LAK on r²SCAN geometries gives 3C-SiC (space group F-43m) with 1.56% of the C atoms replaced by P (7.6×10²⁰ cm⁻³) (periodic array of neutral dopants, at the undoped r2SCAN lattice, no spin-orbit coupling) (remark: the same calculation in HSE06 missed its lab check) a m*_opt (undoped host, rigid bands, same electron concentration) of 0.352 m₀ and an unscreened intraband plasma energy ħω_p of the dopant-free host with the Fermi level rigidly shifted to the same electron density of 1.72 eV.
optB88-vdW on rev-vdW-DF2 geometries gives an ordered monolayer of the phosphonic acid C8H19O3P (R-PO(OH)2 → RPO3* + H2, R = octyl) on bare TiN(100) surface (4.48 molecules per nm², 2 per cell) (remark: not checked against measurements) an energy change per molecule on reaction of the gas with the uncoated surface (negative if energy is released) of -3.72 eV.
ωB97M-V//ωB97X-D3(BJ) predicts that the gas-phase dissociative electron attachment e⁻ + CuCl(C2Me2) → CuCl⁻ + MeC≡CMe (C2Me2: 2-butyne) (remark: not checked against measurements) has an Eth (thermochemical, 0 K) of 0.41 eV.
RPBE//r²SCAN+rVV10 gives the reaction Ge (adatom) + Si (top layer) → Ge (top layer) + Si (adatom) (incorporation of an adatom) on clean (001) surface of silicon with 2×1 periodicity (2.36 nm² cell) (remark: not checked against measurements) an energy of incorporation, negative when favorable of 0.06 eV.
HSE06 (partly with r²SCAN force constants) + T-matrix and Boltzmann transport gives interstitial Li in α-Al2O3 [R-3c] (charge +1, no free-carrier scattering, 1e20 defects/cm³) (remark: the same calculation in r2SCAN missed its lab check on dopants that give free carriers; the defect's scattering is probably a little low) a lattice thermal conductivity perpendicular to the c axis at 300 K of 34.1 W/m·K and a phonon thermal conductivity parallel to the c-axis at T = 300 K of 35.3 W/m·K.
DFT-r2SCAN gives an O vacancy near the interface of amorphous SiO2 on β-Ga2O3(-201) (1.4 Å into the amorphous SiO2 from interface 1, at a site bonded to 2 Si) (remark: one site in one model; a metastable level in HSE06; the same calculation in HSE06 missed its lab check) an E(+1/0) − EV(β-Ga2O3) of 1.76 eV.
ωB97M-V//ωB97X-D3(BJ) predicts that ion-pair dissociation of gaseous MgS into Mg⁺ and S⁻ by electron impact (remark: not checked against measurements) has an Eth (thermochemical, 0 K) of 7.53 eV.
RPBE predicts that Cl on N's site in rock-salt ZrN [Fm-3m] (remark: not checked against measurements) has a principal value of the isotropic elastic dipole tensor, P (positive = expansive) of 18.6 eV.